{"formula": "Rb2Mg2InCl7", "sg": "I4/mmm", "xc": "r²SCAN+rVV10", "average electron effective mass [mₑ]": 0.86}
{"formula": "HfCrB4", "sg": "Cmmm", "xc": "r²SCAN", "size of the Cr NMR quadrupolar coupling CQ [MHz]": 6.99, "highest pure quadrupole resonance frequency of chromium [MHz]": 3.68}
{"formula": "GeVSe4", "sg": "P2/m", "xc": "r²SCAN", "site-averaged V spin moment (incl. induced contributions) [Bohr magnetons]": 1.05}
{"formula": "Mn3O(PO4)3", "sg": "P2_1/m", "xc": "r²SCAN+U", "transport spin polarisation [%]": 100}